Within r2SCAN, CuScSnSeS2(010) (Cmcm) (Sn-terminated, with 2 S beneath) is found to have a surface energy σ of 0.22 J/m^2.
Within r2SCAN, C on O's site next to interstitial F in monoclinic HfO2 (P21/c) (remark: C_O–F_i can rearrange into a lower defect) is found to have a metastable (-2/-3) charge transition level above the VBM of 2.42 eV.
A neutral O vacancy in Zr3GeO (Cmcm) (O-rich) was studied in r2SCAN, where its defect formation energy equals 5.56 eV.
Nb2Te3O11(010) (P21212) (O-terminated, with Te beneath, from the bulk band edges) was studied in HSE06, where its electron affinity equals 4.34 eV.